Compound, Symmetry, System, Method, Remark, Result
CuGaBPO6, Cc, -, HSE, -, V/N 15.0 Å³ per atom
LiGdHg16Be2Se20, P-4, (001) surface, r²SCAN, -, specific surface energy 0.24 J/m^2
rubidium magnesium bromide Rb4MgBr6, R-3c, -, r²SCAN+rVV10, -, magnetic moment per atom 0.00 μB per atom
lanthanum copper gallium oxide La7Cu8GaO16, P-1, -, r²SCANh, -, "calculated smallest direct band-gap energy Eg,dir 2.97 eV; volumetric mass density 5.42 g/cm^3"
strontium lanthanum indium sulfide SrLaInS4, Pnma, -, "derived from HSE06, and from the study of doping limits (r²SCAN+rVV10, against HSE06's band edges)", -, separation of the n-type and p-type Fermi-level pinning energies 0.71 eV
Cu2BeGeS4, I-42m, -, r²SCAN+rVV10, -, shear modulus 44 GPa; modulus of elasticity in tension 113 GPa
Zn-Al compound Zn2Al, I4/mmm, "(1 0 3) surface plane, slab: large", the study of adsorption in BEEF-vdW (on RPBE's structures), -, BEEF-vdW ensemble uncertainty in the Cl adsorption energy 0.20 eV; BEEF-vdW uncertainty in the adsorption energy of OH 0.31 eV; Bayesian error estimate (BEEF-vdW) for the difference in chlorine and OH adsorption energies 0.21 eV
ThGe, Fm-3m, (100) surface, r²SCAN, -, work function Φ 3.89 eV
iron cobalt germanide Fe8Co2Ge, C2/m, -, r²SCAN, -, V/N 11.8 Å³ per atom
Th-Tc compound ThTc, Cmcm, -, r²SCAN, -, volumetric mass density 11.86 g/cm^3; energy relative to competing phases 129 meV/atom; crystal binding energy relative to isolated atoms 6.13 eV/atom; total density of states (TDOS) at EF 1.35 per eV per atom
V-Mn-Fe compound V5Mn4Fe2, P4/mmm, -, r²SCAN, -, bulk elastic modulus 105 GPa
mercury scandium tin sulfide HgSc2SnS6, I4_1/amd, (2 1 1) surface plane, r²SCAN+rVV10, perhaps lowered by a distortion, specific surface energy 0.63 J/m^2
gallium aluminum nitride GaAlN2, I-42d, (1 0 2) surface plane, r²SCAN+rVV10, -, ionization energy 5.90 eV
lutetium protactinium nitride LuPa3N4, Cmmm, (1 1 1) surface plane, r²SCAN, -, specific surface energy 2.02 J/m^2
BiIn2O2F5, Pnma, -, r²SCAN+rVV10, -, V/N 12.9 Å³ per atom
NaCuSnTe2, Pnma, interstitial H, "the study of a defect (r²SCAN+rVV10, against HSE06's band edges)", -, "energy of formation of the defect with the Fermi energy at the gap centre, in the growth limit that favours it 1.44 eV"